Computed values

Within PET-OMAD-S (machine-learned potential), IrGaSi (space group P2/c) (2 + 2 superlattice) is found to have a bulk modulus of 156 GPa.

Within HSE, AlAg (space group P-6m2) (superlattice, 3/3 stacking) is found to have a bulk modulus of 85 GPa.

Within PET-OMat-S (machine-learned potential), ZrTiAl6 (space group I4mm) (superlattice, 1/1 stacking) is found to have a bulk modulus of 101 GPa.

Al2SbAs (space group Cmmm) (superlattice, 1/1 stacking) was studied in GGA-PBEsol, where its bulk modulus equals 56 GPa.

Within EAM (force field), Zr2Ta2FeCo (space group P4212) (superlattice, 1/1 stacking) is found to have a bulk modulus of 154 GPa.

Within MEAM (force field), MnCo3 (space group P4/mmm) is found to have a bulk modulus of 187 GPa.

PdPtB (space group P2/m) (superlattice, 2/2 stacking) was studied in MACE-MPA-0 (machine-learned potential) (remark: doubtful: it relaxed to a cell whose proportions differ from the given one's by over 8%), where its bulk modulus equals 200 GPa.

Sr2Ca2NiCo3 (space group Pm) (superlattice, 2/2 stacking) was studied in MACE-MPA-0 (machine-learned potential), where its bulk modulus equals 35 GPa.

Within GFN1-xTB (tight binding), In2AsP (space group P4/mmm) (superlattice, 1/1 stacking) is found to have a bulk modulus of 96 GPa.

Within MACE-MPA-0 (machine-learned potential), Co2ZrGe2 (space group I4/mmm) is found to have a bulk modulus of 177 GPa.

molybdenum monoarsenide (MoAs) (space group I41md) was studied in GGA-PBEsol, where its bulk modulus equals 204 GPa.

Pd2AlGa (space group P4/mmm) (superlattice, 3/3 stacking) was studied in GGA-PBEsol, where its bulk modulus equals 164 GPa.

HfCu3 (space group Pm-3m) was studied in PET-OMat-S (machine-learned potential), where its bulk modulus equals 121 GPa.

Within MACE-MPA-0 (machine-learned potential), Lu2BiO2 (space group I4/mmm) is found to have a bulk modulus of 76 GPa.

Within SevenNet-0 (machine-learned potential), RhIn2 (space group P4/mmm) is found to have a bulk modulus of 91 GPa.

Within GGA-PBEsol, Ti2Al3Pt3 (space group R-3m) (superlattice, 1/1 stacking) is found to have a bulk modulus of 183 GPa.

Y2NiRh (space group Pmmn) (superlattice, 2/2 stacking) was studied in GGA-PBEsol, where its bulk modulus equals 90 GPa.

CuAl4 (space group C2/m) was studied in PET-OMAD-S (machine-learned potential), where its bulk modulus equals 89 GPa.

Cs2MnCdBr6 (space group P-6m2) (superlattice, 2/2 stacking) was studied in GGA-PBEsol (remark: not the ground state), where its bulk modulus equals 14 GPa.

YAgTe2 (space group P-3m1) was studied in GGA-PBEsol, where its bulk modulus equals 58 GPa.

Within SevenNet-0 (machine-learned potential), Co4Pt2Cu3Ni3 (space group Pmc21) (2 + 2 superlattice) is found to have a bulk modulus of 202 GPa.

Within MACE-MPA-0 (machine-learned potential), Pt2AgIn (space group P4/mmm) is found to have a bulk modulus of 140 GPa.

Within EAM (force field), Pd3Pt3Cu4 (space group P2/m) (superlattice, 1/1 stacking) is found to have a bulk modulus of 173 GPa.

uranium disilicide (USi2) (space group I41/amd) was studied in r²SCAN, where its bulk modulus equals 146 GPa.

Li2AgAuP4 (space group P1) (superlattice, 1/1 stacking) was studied in MACE-MPA-0 (machine-learned potential), where its bulk modulus equals 50 GPa.

Sr4GeSi3 (space group Pmm2) was studied in PET-MAD-S 1.6 (machine-learned potential), where its bulk modulus equals 44 GPa.

CsKV2N4 (space group F-43m) was studied in SevenNet-0 (machine-learned potential), where its bulk modulus equals 108 GPa.

Within BEEF-vdW, CuInSeS (space group Pmm2) (superlattice, 1/1 stacking) is found to have a bulk modulus of 54 GPa.

Within SevenNet-l3i5 (machine-learned potential), LiSmTe2 (space group R-3m) is found to have a bulk modulus of 33 GPa.

W2Pd4CdAu (space group R-3m) (superlattice, 1/1 stacking) was studied in GGA-PBEsol, where its bulk modulus equals 202 GPa.

Within PET-OMat-S (machine-learned potential), TaWAs2 (space group P21/c) (superlattice, 2/2 stacking) is found to have a bulk modulus of 166 GPa.

Co2TeSeS2 (space group Pm) (superlattice, 1/1 stacking) was studied in MACE-MPA-0 (machine-learned potential), where its bulk modulus equals 106 GPa.